monoclinic ZrO2, space group P21/c, polar-phase (011) in-plane lattice, ε∥ = +1%, this phase in its lowest-energy epitaxial orientation / r2SCAN meta-GGA (remark: not checked against measurements) / energy difference from the polar Pca2_1 film, E − E_film(Pca2_1) 59.7 meV per formula unit
polar orthorhombic (Pca21) ZrO2 with Ba on 6.25% of the cation sites and compensating vacancies on 3.12% of the O sites, lattice-matched to the polar phase's (001) plane under +2% biaxial strain, own minimum-energy orientation, cation disorder from a single Zr30Ba2O62 SQS / r2SCAN meta-GGA (remark: not checked against measurements) / energy difference from the polar Pca2_1 film, E − E_film(Pca2_1) -16.9 meV per formula unit
polar orthorhombic (Pca21) ZrO2 with N on 3.12% of the anion sites and compensating vacancies on 1.56% of the O sites, clamped to the polar phase's (111) plane at 0% biaxial strain, in its own lowest orientation, Zr32O61N2 cell / r2SCAN meta-GGA (remark: not checked against measurements) / energy difference from the polar Pca2_1 film, E − E_film(Pca2_1) 0.0 meV per formula unit
Y-doped antipolar orthorhombic Pbca HfO2 with 6.25% Y on the cation sites and 1.56% charge-compensating O vacancies on the O sites, lattice-matched to the polar phase's (001) plane under +1% biaxial strain, own minimum-energy orientation, cation disorder from a single Hf30Y2O63 SQS / HSE06 on r²SCAN+rVV10 geometries (remark: not checked against measurements) / energy difference from the polar Pca2_1 film, E − E_film(Pca2_1) -9.2 meV per formula unit
vacancy-compensated Be-doped HfO2 (monoclinic, P21/c) with 3.12% Be on cation sites and 1.56% vacancies on O sites, lattice-matched to the polar phase's (111) plane under 0% biaxial strain, own minimum-energy orientation, cation disorder from a single Hf31BeO63 SQS / HSE06 on r²SCAN+rVV10 geometries (remark: not checked against measurements; the monoclinic phase is strongly distorted) / energy difference from the polar Pca2_1 film, E − E_film(Pca2_1) -2.0 meV per formula unit
Hf0.5Zr0.5O2 in the centrosymmetric, antipolar orthorhombic Pbca structure, lattice-matched to the polar phase's (101) plane under -3% biaxial strain, own minimum-energy orientation, cation disorder from a single Hf16Zr16O64 SQS / r2SCAN meta-GGA (remark: not checked against measurements) / energy difference from the polar Pca2_1 film, E − E_film(Pca2_1) -28.1 meV per formula unit
Sr-doped antipolar orthorhombic Pbca HfO2 with 6.25% Sr on the cation sites and 3.12% charge-compensating O vacancies on the O sites, lattice-matched to the polar phase's (001) plane under +2% biaxial strain, own minimum-energy orientation, cation disorder from a single Hf30Sr2O62 SQS / HSE06 on r²SCAN+rVV10 geometries (remark: not checked against measurements) / energy difference from the polar Pca2_1 film, E − E_film(Pca2_1) -21.2 meV per formula unit
titanium-doped tetragonal-phase Hf0.5Zr0.5O2 (P42/nmc), doping level 12.5% of cation sites, lattice-matched to the polar phase's (001) plane under +2% biaxial strain, own minimum-energy orientation, cation disorder from a single Hf14Zr14Ti4O64 SQS / DFT-LDA (remark: the same calculation in r2SCAN+rVV10 missed its lab check; the tetragonal cell is distorted, and is tetragonal only on average) / energy difference from the polar Pca2_1 film, E − E_film(Pca2_1) 7.2 meV per formula unit
vacancy-compensated La-doped ZrO2 (monoclinic, P21/c) with 6.25% La on cation sites and 1.56% vacancies on O sites, lattice-matched to the polar phase's (111) plane under -3% biaxial strain, own minimum-energy orientation, cation disorder from a single Zr30La2O63 SQS / HSE06 on r²SCAN+rVV10 geometries (remark: not checked against measurements) / energy difference from the polar Pca2_1 film, E − E_film(Pca2_1) 14.2 meV per formula unit
HfO2 in the tetragonal P42/nmc structure with Sc replacing 6.25% of the cations, charge-balanced by vacancies on 1.56% of the O sites, lattice-matched to the polar phase's (111) plane under +3% biaxial strain, own minimum-energy orientation, cation disorder from a single Hf30Sc2O63 SQS / DFT (PBEsol) (remark: the same calculation in r2SCAN+rVV10 missed its lab check; the tetragonal cell is distorted, and is tetragonal only on average) / energy difference from the polar Pca2_1 film, E − E_film(Pca2_1) -0.3 meV per formula unit
Hf0.5Zr0.5O2 in the tetragonal P42/nmc structure with Sr replacing 6.25% of the cations, charge-balanced by vacancies on 3.12% of the O sites, lattice-matched to the polar phase's (001) plane under +2% biaxial strain, own minimum-energy orientation, cation disorder from a single Hf15Zr15Sr2O62 SQS / DFT-LDA (remark: the same calculation in r2SCAN+rVV10 missed its lab check; the tetragonal cell is distorted, and is tetragonal only on average) / energy difference from the polar Pca2_1 film, E − E_film(Pca2_1) -11.1 meV per formula unit
monoclinic (P21/c) ZrO2 with Nd on 6.25% of the cation sites and compensating vacancies on 1.56% of the O sites, clamped to the polar phase's (001) plane at 0% biaxial strain, in its own lowest orientation, one quasi-random Zr30Nd2O63 cell / r²SCAN+rVV10 (remark: not checked against measurements) / energy difference from the polar Pca2_1 film, E − E_film(Pca2_1) -10.1 meV per formula unit
non-polar orthorhombic (Pbcn) HfO2 with N on 3.12% of the anion sites and compensating vacancies on 1.56% of the O sites, clamped to the polar phase's (001) plane at -2% biaxial strain, in its own lowest orientation, Hf32O61N2 cell / r²SCAN+rVV10 (remark: not checked against measurements) / energy difference from the polar Pca2_1 film, E − E_film(Pca2_1) 60.0 meV per formula unit
Gd-doped antipolar orthorhombic Pbca HfO2 with 6.25% Gd on the cation sites and 1.56% charge-compensating O vacancies on the O sites, lattice-matched to the polar phase's (111) plane under -2% biaxial strain, own minimum-energy orientation, cation disorder from a single Hf30Gd2O63 SQS / r²SCAN+rVV10 (remark: not checked against measurements) / energy difference from the polar Pca2_1 film, E − E_film(Pca2_1) -16.7 meV per formula unit